We ran RPBE on a (0 0 1)-oriented surface of NaYIr4Si4 (P4/mmm) and found that its adsorption energy of CO by RPBE is -0.21 eV. We ran RPBE on a (0 1 0)-oriented surface of ZrPtGa2 (Cmcm) and found that its adsorption energy of CO by RPBE is -0.64 eV, its adsorption energy of C by RPBE is 2.16 eV and its adsorption energy of C less that of CO by RPBE is 2.80 eV. When a (2 1 0)-oriented surface of ZrPtSi (Pnma) (slab: large) is calculated with RPBE, the adsorption energy of CO by RPBE is -1.03 eV. When L11 PtCu (R-3m) is calculated with RPBE, the adsorption energy of CO by RPBE is -0.95 eV, the adsorption energy of COOH by RPBE is -0.30 eV and the adsorption energy of CO less that of COOH by RPBE is -0.65 eV. We ran RPBE on a (01-11)-oriented surface of ZrTaN (P3m1) and found that its adsorption energy of CO by RPBE is -2.34 eV. We ran RPBE on a (0001)-oriented surface of In3Te2 (R-3m) and found that its adsorption energy of CO by RPBE is -0.01 eV, its adsorption energy of COOH by RPBE is 0.56 eV and its adsorption energy of CO less that of COOH by RPBE is -0.57 eV. We ran RPBE on the (0001) surface of CoRu3 (P63/mmc) and found that its adsorption energy of CO by RPBE is -1.56 eV. We ran RPBE on a (1 0 0)-oriented surface of CuPdO2 (Pmmm) and found that its adsorption energy of CO by RPBE is -1.36 eV, its adsorption energy of COOH by RPBE is -1.18 eV and its adsorption energy of CO less that of COOH by RPBE is -0.18 eV.